Simulation summary

Within r²SCAN on r²SCAN+rVV10 geometries, a surface Al atom (bonded to 5 O; 1.5 Å below the adsorbate-free surface's top heavy atom) beside reacted SiMe3(OMe) (split into C3H9OSi (on Al and O) and CH3 (on Al)) on clean (0001)-oriented α-Al2O3 surface (surface concentration Γ = 0.73 nm⁻²) (remark: other products may be lower) is found to have a ground-state QTAIM charge of Al of 2.50 e and a final-state partial charge on Al from Bader analysis, including the charge of the core hole of 2.95 e.

Within r²SCAN on r²SCAN+rVV10 geometries, an Al atom (in C4H10AlO; bonded to O and C, and to 2 N of the surface) of the adsorbed product of the step N-H* + AlMe2(OiPr) → N-AlMe(OiPr)* + CH4 on AlN(10-10) with one NH2 on each surface Al atom and one H on each surface N atom (surface concentration Γ = 1.08 nm⁻²) (remark: the product may have lower forms) is found to have a ground-state QTAIM charge of Al of 2.39 e, a final-state partial charge on Al from Bader analysis, including the charge of the core hole of 2.65 e and a number of electrons gained by the adsorbate on core-hole formation from Bader analysis, which overestimates the charge transfer of 0.37.